Calculated properties

With r2SCAN meta-GGA, we obtain for an interface-adjacent As vacancy in the Al2O3/In0.5Ga0.5As(001) heterostructure with a cation-terminated In0.5Ga0.5As surface (4.8 Å into the In0.5Ga0.5As from interface 2, the lower cation-terminated (001) face of In0.5Ga0.5As against Al2O3, at a site bonded to 2 Ga + 2 In) (remark: one site in one model; one charge is only metastable; includes a wider rearrangement of the stack; the same calculation in HSE06 missed its lab check) a Fermi level position above the In0.5Ga0.5As VBM where the stable charge state changes between -1 and -2 of 0.90 eV.